compound, symmetry, case, method, result
CrZnAl2, I-4m2, -, optPBE-vdW, lowest zone-center optical phonon frequency (negative if imaginary) 171.9 cm^-1
Sc2HfS4, Cmmm, -, DFT (PBEsol), lowest zone-center optical phonon frequency (negative if imaginary) 102.8 cm^-1; electron-phonon interaction constant lambda 0.545; mean free path of electrons at 300 K 4.266 nm
CrB-type scandium monosilicide, Cmcm, uniaxial strain ε = -3% along [010], DFT (PBEsol), lowest zone-center optical phonon frequency (negative if imaginary) 196.7 cm^-1
TiNiCuSi2, I-4m2, at the lattice parameters of ZrNiCuSi2, SevenNet-0 (machine-learned potential), lowest zone-center optical phonon frequency (negative if imaginary) 69.29 cm^-1